First-principles data

According to optB88-vdW//rev-vdW-DF2, CH₃OH* → CH₃O* + H* on Rh(111) with 2.5 Me-amd per nm² (1.57 nm² cell, Me-amd: N,N'-dimethylacetamidinate) (remark: the same calculation in rev-vdW-DF2 missed its lab check on clean surfaces' barriers; any barrier to entering the layer is left out) has a TS energy vs. gas-phase reactant of -0.04 eV.